{"compound": "the reaction CH2OH* → CHOH* + H* on Rh(100)", "method": "harmonic transition-state theory on r²SCAN+rVV10//rev-vdW-DF2", "remark": "the same calculation in rev-vdW-DF2 missed its lab check on barriers", "log10 of the forward rate constant in s⁻¹ (200 °C)": 12.0, "log10 of the forward rate constant in s⁻¹ (300 °C)": 12.2, "log10 of the forward rate constant in s⁻¹ (400 °C)": 12.4, "log10 of the backward rate constant in s⁻¹ (300 °C, per site at unit coverages)": 7.0}
{"compound": "reaction Ir(EtCp)(chd)* → Ir(cyclo[C(CHCH3)CHCHCHCH])(chd)* + H* on Ir(211) precovered with 7.7 CO per nm²", "system": "1.82 nm² cell, chd: 1,3-cyclohexadiene", "method": "harmonic transition-state theory on RPBE//rev-vdW-DF2", "remark": "an adsorbate's ring lies on the surface, and has nearly left its metal; the barrier may be far too high, as the path may not begin at the reactant's lowest pose; may be too fast, as any rise to the separated fragments isn't counted; the reactant is unbound in this method, so this means little", "log10 of the forward rate constant in s⁻¹ (200 °C)": -10.0, "log10 of the forward rate constant in s⁻¹ (300 °C)": -6.1, "log10 of the forward rate constant in s⁻¹ (400 °C)": -3.3}
{"compound": "decomposition of *Mo(PF3)6 to *Mo(PF3)5 and *PF3 on CO-modified Mo(110) (CO coverage 8.0 nm⁻²)", "system": "periodic surface cell of 1.75 square nanometres", "method": "harmonic transition-state theory on optB88-vdW//rev-vdW-DF2", "remark": "the same calculation in rev-vdW-DF2 missed its lab check on clean surfaces' barriers; may be too fast, as any rise to the separated fragments isn't counted", "log10 of the forward rate constant in s⁻¹ (200 °C)": 0.2, "log10 of the forward rate constant in s⁻¹ (300 °C)": 2.6, "log10 of the forward rate constant in s⁻¹ (400 °C)": 4.2, "log10 of the reaction probability per collision from the gas (300 °C, if the layer doesn't block it)": -8.3}
{"compound": "decomposition of *Ru(CO)5 to *Ru(CO)4 and *CO on NH-modified Ru(0001) (NH coverage 7.5 nm⁻²)", "system": "periodic surface cell of 1.59 square nanometres", "method": "harmonic transition-state theory on RPBE//rev-vdW-DF2", "remark": "a ligand is bound by another atom than usual; an adsorbed state may be short-lived; it may split as it lands; the layer has a lower arrangement that the search missed; may be too fast, as any rise to the separated fragments isn't counted", "log10 of the forward rate constant in s⁻¹ (200 °C)": 13.0, "log10 of the forward rate constant in s⁻¹ (300 °C)": 13.1, "log10 of the forward rate constant in s⁻¹ (400 °C)": 13.1}